First-principles data

Task: estimate the HISS result for the (001) surface of Ru2CoAl2 in I4/mmm (21.1 Å film).
Answer: net magnetic moment 0.53 μB/atom

Task: estimate the HSE06 result for CuAgF$_{3}$ (001) in Pnma (11.0 Å film) (remark: doubtful).
Answer: net magnetic moment 0.20 μB/atom

Q: What does r²SCAN give for Fe3Co2 in I4/mmm?
A: The net magnetic moment is 2.42 μB/atom.

Task: estimate the HSE06 result for the (11-20) surface of MnCo3 in P-6m2 (6.1 Å film) (remark: doubtful: the cells may differ in a second way, such as a distortion that only some of them made, so their differences needn't come from the stated change).
Answer: net magnetic moment 2.41 μB/atom

Q: What does GGA-PBEsol give for a (100) slab of Ni$_{2}$CoTa (about 7 Å thick, with Fe for the outermost Co)?
A: The net magnetic moment is 0.28 μB/atom.

Q: What does r²SCAN give for Ni$_{2}$PdCo$_{3}$ in P$\bar{6}$m2?
A: The net magnetic moment is 1.25 μB/atom.

Q: What does LDA give for ZnPt$_{3}$Ti$_{2}$ (100) in C2/m (12.3 Å film)?
A: The net magnetic moment is 0.00 μB/atom.

Task: estimate the PBEsol+U result for MnTiO$_{4}$ (001) in P2/c (9.7 Å film) (remark: not the ground state).
Answer: net magnetic moment 0.50 μB/atom